DFT results

## TaAl (I41/amd, #141), (101)-oriented surface, 10.7 Å film
optB86b-vdW results
density of states within about 0.2 eV of the Fermi level: 0.678 states/eV per atom